{"formula": "C3H5ClN2O", "sg": "P21/c", "xc": "r2SCAN+rVV10 shifted to the HSE06 gap", "refractive index at 589 nm (at 34° from a)": 1.62, "refractive index at 589 nm (along b)": 1.75, "refractive index at 589 nm (at 16° from c)": 1.80}
{"formula": "Rb4LaNp3S8", "sg": "R-3m", "xc": "r2SCAN+rVV10 shifted to the HSE06 gap", "refractive index at 589 nm (across c)": 2.82, "refractive index at 589 nm (along c)": 2.23}
{"formula": "Tl2ThCl6", "sg": "P21/c", "xc": "r2SCAN+rVV10 shifted to the HSE06 gap", "refractive index at 589 nm (at 25° from a)": 1.93, "refractive index at 589 nm (along b)": 1.93, "refractive index at 589 nm (at 59° from c)": 1.94}
{"formula": "K3Ca2H7", "sg": "I4/mmm", "xc": "r2SCAN shifted to the HSE06 gap", "refractive index at 589 nm (across c)": 1.68, "refractive index at 589 nm (along c)": 1.67}
{"formula": "CuAlSeS", "sg": "Cc", "xc": "r2SCAN shifted to the HSE06 gap", "refractive index at 589 nm (along c)": 2.56, "refractive index at 589 nm (along b)": 2.59, "refractive index at 589 nm (perpendicular to the bc plane)": 2.61}
{"formula": "TlCrGeCl6", "sg": "P312", "xc": "r2SCAN+U+rVV10 shifted to the HSE06 gap", "refractive index at 589 nm (across c)": 2.11, "refractive index at 589 nm (along c)": 2.07}
{"formula": "C4H4N6S4Zn", "sg": "P212121", "xc": "r2SCAN+rVV10 shifted to the HSE06 gap", "refractive index at 589 nm (along a)": 1.99, "refractive index at 589 nm (along b)": 2.03, "refractive index at 589 nm (along c)": 2.09}
{"formula": "KHg2(SO3)Cl3", "sg": "Cmc21", "xc": "r2SCAN+rVV10 shifted to the HSE06 gap", "refractive index at 589 nm (along a)": 1.83, "refractive index at 589 nm (along b)": 2.08, "refractive index at 589 nm (along c)": 1.92}
{"formula": "C14H15N3S", "sg": "P-1", "xc": "r2SCAN+rVV10 shifted to the HSE06 gap", "refractive index at 589 nm (at 26° from c)": 1.72, "refractive index at 589 nm (at 3° from b)": 2.00, "refractive index at 589 nm (at 42° from a)": 2.09}
{"formula": "SrZn2O3", "sg": "Immm", "xc": "r2SCAN shifted to the HSE06 gap", "refractive index at 589 nm (along a)": 1.97, "refractive index at 589 nm (along b)": 1.99, "refractive index at 589 nm (along c)": 2.01}
{"formula": "K2TlNpCl6", "sg": "P21/c", "xc": "r2SCAN+rVV10 shifted to the HSE06 gap", "refractive index at 589 nm (along c)": 1.72, "refractive index at 589 nm (perpendicular to the bc plane)": 1.73, "refractive index at 589 nm (along b)": 1.75}
{"formula": "CdICl2", "sg": "P-1", "xc": "r2SCAN+rVV10 shifted to the HSE06 gap", "refractive index at 589 nm (at 25° from a)": 1.79, "refractive index at 589 nm (at 10° from c)": 1.83, "refractive index at 589 nm (at 22° from b)": 2.43}
{"formula": "Ca2Bi", "sg": "I4/mmm", "xc": "r2SCAN+rVV10 shifted to the HSE06 gap", "refractive index at 589 nm (across c)": 3.81, "refractive index at 589 nm (along c)": 2.66}
{"formula": "C4H4CoN2O10V4", "sg": "P21/m", "xc": "r2SCAN+rVV10 shifted to the HSE06 gap", "refractive index at 589 nm (along b)": 2.98, "refractive index at 589 nm (nearly perpendicular to the ab plane)": 2.40, "refractive index at 589 nm (at 7° from a)": 2.47}
{"formula": "BeTe", "sg": "R-3m", "xc": "r2SCAN shifted to the HSE06 gap + spin-orbit coupling", "refractive index at 589 nm (across c)": 2.64, "refractive index at 589 nm (along c)": 2.56, "experimental value": "BeTe (F-43m): refractive index = 2.65 (at 589 nm)"}
{"formula": "Tl3MgHg2F9", "sg": "P-3m1", "xc": "r2SCAN shifted to the HSE06 gap", "refractive index at 589 nm (across c)": 1.82, "refractive index at 589 nm (along c)": 1.83}
{"formula": "CoRuO4", "sg": "P21/c", "xc": "r2SCAN+U shifted to the HSE06 gap", "refractive index at 589 nm (at 8° from c)": 4.26, "refractive index at 589 nm (along b)": 4.52, "refractive index at 589 nm (nearly perpendicular to the bc plane)": 4.78}
{"formula": "PbLa2Cl8", "sg": "C2/m", "xc": "r2SCAN+rVV10 shifted to the HSE06 gap", "refractive index at 589 nm (at 32° from a)": 2.02, "refractive index at 589 nm (at 14° from c)": 2.09, "refractive index at 589 nm (along b)": 2.10}
{"formula": "ThS2Br2", "sg": "P-1", "xc": "r2SCAN+rVV10 shifted to the HSE06 gap", "refractive index at 589 nm (at 17° from c)": 2.09, "refractive index at 589 nm (at 31° from b)": 2.18, "refractive index at 589 nm (at 31° from a)": 2.23}
{"formula": "CuPO4", "sg": "P21/c", "xc": "r2SCAN shifted to the HSE06 gap", "refractive index at 589 nm (at 55° from a)": 2.84, "refractive index at 589 nm (along b)": 3.69, "refractive index at 589 nm (at 28° from c)": 4.16}
{"formula": "C20H20Br4O8", "sg": "P-1", "xc": "r2SCAN+rVV10 shifted to the HSE06 gap", "refractive index at 589 nm (at 32° from c)": 1.65, "refractive index at 589 nm (at 38° from b)": 1.81, "refractive index at 589 nm (at 31° from a)": 3.47}
{"formula": "Ba2YF7", "sg": "Pnma", "xc": "r2SCAN shifted to the HSE06 gap", "refractive index at 589 nm (along a)": 1.46, "refractive index at 589 nm (along b)": 1.45, "refractive index at 589 nm (along c)": 1.47}
{"formula": "C30H32Cl2Cu2N6O2S2", "sg": "C2/m", "xc": "r2SCAN+rVV10 shifted to the HSE06 gap", "refractive index at 589 nm (nearly perpendicular to the bc plane)": 1.71, "refractive index at 589 nm (along b)": 2.09, "refractive index at 589 nm (at 3° from c)": 2.31}
{"formula": "K2Ac2RhO7", "sg": "R-3c", "xc": "r2SCAN shifted to the HSE06 gap", "refractive index at 589 nm (across c)": 2.56, "refractive index at 589 nm (along c)": 3.10}